Computed values

Calculations on a rutile TiO<sub>2</sub> supercell (16 formula units) with 1 Lu and 1 Ta substituting for Ti atoms (most stable of the configurations tested, unstressed, monoclinic Cm) with r2SCAN+rVV10 (remark: not checked against measurements; the rutile cell can't hold a distortion that may lower it) yield a largest displacement of O from its ideal site of 0.22 Å.